Simulation summary

Formula, Space group, expt., Theory, Remark, Result
As2 Ge1 Hf3 Mo3, No. 189, -, r2SCAN, -, density 11.42 g/cm³; energy above competing phases 38 meV/atom; cohesive energy 5.74 eV/atom; states at Fermi level 0.57 per eV per atom
Ge1 N2 Sn1 Sr3, No. 11, -, "PBEsol, from the Fermi surface", -, mean plasma frequency 2.68 eV
TiOF, P4/mmm, -, "r2SCAN+rVV10, for the best-conducting or the mean polarisation", -, energy of the lowest plasmon for the best-conducting or the mean polarisation 3.05 eV
Bi1 Li1 S2, No. 62, -, r2SCAN, -, volume 23.7 Å³/atom
Cd3 Sc1, No. 194, -, "r2SCAN, from the Fermi surface", -, mean plasma frequency 4.49 eV
B1 K1 O2, No. 167, "refractive index 1.45 (at 589 nm, least principal value)", "HSE06, on the structure from r2SCAN+rVV10, of the electrons alone, at long wavelengths", -, refractive index in HSE06 1.516; birefringence in HSE06 0.103
F4 Sn1 Tl2, No. 42, -, G0W0 with spin-orbit coupling, -, calculated band gap 3.90 eV
Ge6 Li4 Pt1 Rh6, No. 229, -, r2SCAN, -, formation energy -0.49 eV/atom
As4 Cd1 Ge2 Zn1, No. 82, -, r2SCAN, -, calculated band gap 0.28 eV
Al1 Ga1 N2, No. 156, -, r2SCAN, -, volume 10.9 Å³/atom
Al1 F4 Li1, No. 66, -, PBE0, -, calculated least direct gap 10.58 eV; density 2.54 g/cm³
NbIr3, Pm-3m, -, PET-OMAD, -, rise of pressure for each kelvin at fixed volume and 300 K by a learned potential 6.36 MPa/K
B4 K2 O7, No. 2, "B4 K2 O7 (phase not stated): formation enthalpy -796.9 kcal/mol (polycrystal, 298 K, solution calorimetry)", r2SCAN+rVV10, -, formation energy -2.58 eV/atom
chalcopyrite CuGaS2, I-42d, -, an optimally tuned hybrid (PBE-based), -, tuned share of exact exchange at short range 25.2 %; spread of the Wannier function that it's tuned on 3.10 Å²
Ca1 Rh4 Si6, No. 187, -, r2SCAN, -, net magnetic moment 0.00 μB/atom
Ca1 Cu1 Si1, No. 194, -, r2SCAN, -, ratio of the second-greatest to the greatest of the three principal plasma energies 1
Bi1 Pt1 Sr1, No. 187, -, r2SCAN+rVV10, -, net magnetic moment 0.00 μB/atom
Ba2 Cu1 N2 Rh1, No. 47, -, PBEsol, -, volume 19.4 Å³/atom
Sc2Tc3Ru, R-3m, -, r2SCAN, -, density 8.06 g/cm³; energy above competing phases 34 meV/atom; states at Fermi level 0.85 per eV per atom
TmPd4Al, I4/mmm, -, r2SCAN, 4f moments left out, net magnetic moment 0.00 μB/atom
YCuTe2, P2/m, -, r2SCAN, -, mean electron effective mass 0.27 m_e
As1 I1 Te1, No. 62, -, r2SCAN+D4, -, density 5.65 g/cm³
LaRhH3, Pm-3m, -, r2SCAN, -, phonon-limited resistivity at 300 K along the best direction in r2SCAN 18.06 μΩ cm; ratio of the highest to the lowest resistivity by direction in r2SCAN 1; phonon-limited resistivity at 77 K by Ziman's formula in r2SCAN 3.13 μΩ cm; rise of the phonon-limited resistivity with temperature at 300 K 0.45 % per K; Drude lifetime of the electrons at 300 K in r2SCAN 8.2 fs; plasma energy in r2SCAN 5.74 eV
Al2 Mg1 Pd4 Si1, No. 123, -, r2SCAN, -, density 7.73 g/cm³; energy above competing phases 61 meV/atom; cohesive energy 4.49 eV/atom; states at Fermi level 0.31 per eV per atom
As2 Cd1 Na4, No. 166, -, "r2SCAN, of the electrons alone, at long wavelengths", -, birefringence 0.528; refractive index 2.419
C4 La1 Pr1, No. 123, -, r2SCAN, -, formation energy -0.29 eV/atom
rhombohedral ZnIn2S4, No. 160, -, "an optimally tuned hybrid (PBE-based, with a spin-orbit correction)", -, "calculated excess of the least direct gap over the band gap, by the optimally tuned hybrid 0.00 eV"
Au1 Hg1 Na4, No. 97, -, PBEsol, -, calculated band gap 0.00 eV
Ag1 As2 Cu1 Na4, No. 51, -, r2SCAN+rVV10, -, volume 21.4 Å³/atom
C2 K1 N3, No. 12, -, HSE06+D3, -, calculated band gap 3.91 eV
La3Si3H2, Cmcm, -, r2SCAN+rVV10, -, calculated band gap 0.00 eV
Fe1 Li4 Sb2, No. 93, -, r2SCAN, -, "hole mass in the heaviest direction 1.07 mₑ; holes' distance to the next band at their edge 0.50 eV; electrons' least distance to the next band, among the states near their edge 0.08 eV; holes' least distance to the next band, among the states near their edge 0.39 eV; distance from the electrons' edge to the other spin's 0.00 eV; distance from the holes' edge to the other spin's 0.00 eV"